Calculated properties

We ran r2SCAN+rVV10 on F-43m GaSb(100) on Fm-3m RbF(100) and found that its work of interfacial separation is 0.35 J/m^2, its shortest interatomic distance across the interface is 1.91 Å and its interfacial dipole shift is 1.86 eV.